Calculated properties

Task: estimate the RPBE//rev-vdW-DF2 result for the splitting of surface-bound Mo(N(CH3)2)4 into the adsorbates Mo(CH3NCH2)(N(CH3)2)3 and H on the (321) face of molybdenum carrying 5.4 preadsorbed silicon atoms per nm² (lateral cell area: 1.67 nm²) (remark: the reactant is unbound in this method, so this means little).
Answer: activation barrier from the adsorbed reactant 0.70 eV